Calculated properties

r²SCAN gives the sulfur–nitrogen complex (S_C–Nᵢ) in 4H-carborundum (4H polytype, charge +1, C1 symmetry, local vibrational mode: the 2nd highest of 2 found about its light atoms) (remark: may lie within the host's longitudinal optical band) a share of the mode's kinetic energy (on the defect's N) of 0.26, a share of the mode's kinetic energy (on a C 1.43 Å from the defect's N) of 0.25, a share of the mode's kinetic energy (on a Si 1.64 Å from the defect's N) of 0.12, a share of the mode's kinetic energy (on a nearby C) of 0.11 and an angle of the motion from the c axis (for the defect's N) of 40 degrees.

r²SCAN predicts that the oxygen–phosphorus complex (O_P–P_In) in zinc-blende indium monophosphide [F4̄3m, #216] (charge +1, C3v symmetry, local vibrational mode: the 3rd highest of 7 found about its light atoms) (remark: further local modes may be missing) has a share of the mode's kinetic energy (on the defect's P) of 0.32, a share of the mode's kinetic energy (on a P 2.27 Å from the defect's P, the highest in share of 3 such) of 0.23, a share of the mode's kinetic energy (on a P 2.27 Å from the defect's P, the 2nd highest in share of 3 such) of 0.21, a share of the mode's kinetic energy (on a P 2.27 Å from the defect's P, the 3rd highest in share of 3 such) of 0.19 and an angle of the motion from a ⟨111⟩ direction (for the defect's P) of 3 degrees.

r²SCAN gives the tin–fluorine complex (Sn_Ga–Fᵢ) in wurtzite gallium mononitride [P6₃mc, #186] (charge 0, Cs symmetry, local vibrational mode: the highest of 6, mostly of atoms other than the defect's F) a share of the mode's kinetic energy (on an N 2.29 Å from the defect's F) of 0.46, a share of the mode's kinetic energy (on an N 2.30 Å from the defect's F) of 0.36, a share of the mode's kinetic energy (on the defect's F) of 0.06 and a share of the mode's kinetic energy (on an N 2.35 Å from the defect's F) of 0.04.

r²SCAN predicts that the aluminum–nitrogen complex (Al_Sn–N_O) in tetragonal rutile tin(IV) oxide (charge +4, C1 symmetry, local vibrational mode: the highest of 6 found about its light atoms) (remark: the defect has a further local mode, which wasn't calculated) has a share of the mode's kinetic energy (on the defect's N) of 0.51, a share of the mode's kinetic energy (on an O 1.26 Å from the defect's N) of 0.34, a share of the mode's kinetic energy (on an O 1.27 Å from the defect's N) of 0.14 and an angle of the motion from the c axis (for the defect's N) of 49 degrees.

r²SCAN gives the oxygen–hydrogen complex (O_Se–Hᵢ) in 2H-tungsten(IV) selenide (2H polytype, at the measured lattice, charge +1, C3v symmetry, local vibrational mode: the 3rd highest of 4) a share of the mode's kinetic energy (on the defect's O) of 0.88, a share of the mode's kinetic energy (on the defect's H) of 0.06 and an angle of the motion from the c axis (for the defect's O) of 0 degrees.